- indium bismuthide [P4/nmm]: WC (remark: doubtful) ⟨vF⟩ 6.608 10⁵ m/s
- L10 AuPd [P4/mmm]: DFT-PBEsol ⟨vF⟩ 4.972 10⁵ m/s
- hcp rhodium [P63/mmc]: optB88-vdW (remark: doubtful) ⟨vF⟩ 3.792 10⁵ m/s
- HfZrN2 [P-6m2]: DFT (LDA) (remark: doubtful) ⟨vF⟩ 4.740 10⁵ m/s
- L10 CuNi [P4/mmm]: BLYP ⟨vF⟩ 2.767 10⁵ m/s
- CdHf [P4/nmm]: DFT-PBEsol (remark: doubtful) ⟨vF⟩ 4.525 10⁵ m/s
- TiZrN2 [P-6m2]: DFT-r2SCAN (remark: doubtful) ⟨vF⟩ 4.188 10⁵ m/s